| Crystal | Space group | Case | Theory | Remark | Lowest q = 0 optical phonon frequency ν_opt (minus sign if imaginary) [cm-1] |
|---|---|---|---|---|---|
| rhombohedral GdAgS2 | R-3m | - | r2SCAN | - | 36.69 |
| tetragonal MgScTa | I4mm | - | PBEsol | - | 142.3 |
| Fe3Pt12Cu | P4/mmm | - | SevenNet-0 (machine-learned potential) | not the ground state | 39.65 |
| Y3In4Al2 | C2/m | - | PET-OMat-S (machine-learned potential) | - | 47.75 |
| orthorhombic C2N2Se | Cmce | at 2 GPa | MACE-MPA-0+D3(BJ) (machine-learned potential) | doubtful: it relaxed to a cell whose proportions differ from the given one's by over 8% | -43.14 |
| monoclinic CuNCO | P2_1/m | - | rev-vdW-DF2 | - | 63.63 |
| cubic magnesium iron hydride | Fm-3m | +6.75% shear strain between [110] and [001] | MACE-MPA-0 (machine-learned potential) | - | 158.4 |
| trigonal Ag3Ir2Co5 | P3m1 | - | PET-OMat-S (machine-learned potential) | - | 22.36 |
| cubic barium calcium tungstate | Fm-3m | - | PBEsol | - | -102.1 |
| orthorhombic Cs3LiPd2H4 | Amm2 | - | r2SCAN | - | -231.1 |
| tetragonal Li2CaAsP | I4mm | - | PET-MAD-S 1.6 (machine-learned potential) | - | 120.7 |
| monoclinic B7AlAs2Sb6 | Pm | - | PET-MAD-S 1.6 (machine-learned potential) | - | 66.28 |
| Mg2Si | Fm-3m | - | PET-OMat-S (machine-learned potential) | - | 257.0 |
| NiCu6 | C2/m | - | MACE-MPA-0 (machine-learned potential) | - | 104.5 |
| monoclinic PbGe2Se3 | P2_1/m | - | PET-OMat-S (machine-learned potential) | - | 26.01 |
| orthorhombic NaAgO2 | Pmmm | - | PBEsol | - | 67.62 |